Q: What does DFT (PBEsol) give for a (010)-oriented surface of palladium nickel silicide (PdNiSi2) [P21/m] (5.1 Å film)?
A: The electronic DOS in a window of about ±0.2 eV centered on the Fermi energy is 0.372 states/eV per atom.

Q: What does DFT (PBE) give for δ-NW?
A: The electronic DOS in a window of about ±0.2 eV centered on the Fermi energy is 0.517 states/eV per atom and the ⟨vF⟩ is 7.041 10⁵ m/s.

Q: What does DFT-LDA give for SrPdZnSi2 [I-4m2]?
A: The electronic DOS in a window of about ±0.2 eV centered on the Fermi energy is 0.324 states/eV per atom.

Q: What does r2SCAN meta-GGA give for the (101) surface of Ta2Si [I4/mcm] (5.9 Å film)?
A: The electronic DOS in a window of about ±0.2 eV centered on the Fermi energy is 0.813 states/eV per atom.

Q: What does DFT (PBEsol) give for sodium tin sulfide (NaSnS2) [R-3m]?
A: The electronic DOS in a window of about ±0.2 eV centered on the Fermi energy is 0.517 states/eV per atom and the ⟨vF⟩ is 3.628 10⁵ m/s.

Q: What does DFT-LDA give for a slab model of the (101) surface of Th2Cu intermetallic (about 9 Å thick, with Zn for the outermost Cu)?
A: The electronic DOS in a window of about ±0.2 eV centered on the Fermi energy is 1.350 states/eV per atom.

Q: What does r2SCAN meta-GGA give for the (10-10) surface of HfFeGe [P-62m] (11.2 Å film)?
A: The electronic DOS in a window of about ±0.2 eV centered on the Fermi energy is 0.572 states/eV per atom and the maximum spin magnetic moment on a single atom is 2.654 μB.

Task: estimate the r2SCAN meta-GGA result for the (110) surface of CaAu2Cd [Fm-3m] (9.7 Å film) (remark: doubtful).
Answer: electronic DOS in a window of about ±0.2 eV centered on the Fermi energy 0.467 states/eV per atom

Q: What does r2SCAN meta-GGA give for TiW3 intermetallic [C2/m]?
A: The electronic DOS in a window of about ±0.2 eV centered on the Fermi energy is 0.688 states/eV per atom.

Task: estimate the DFT (PBEsol) result for PdNiGe2 [Pmn21].
Answer: electronic DOS in a window of about ±0.2 eV centered on the Fermi energy 0.292 states/eV per atom

Task: estimate the DFT-LDA result for ordered Zr0.5Ti0.5Ge0.5Si1.5 [C2].
Answer: electronic DOS in a window of about ±0.2 eV centered on the Fermi energy 0.347 states/eV per atom

Q: What does DFT-LDA give for ZrSnSe4 [P2/m]?
A: The electronic DOS in a window of about ±0.2 eV centered on the Fermi energy is 0.251 states/eV per atom.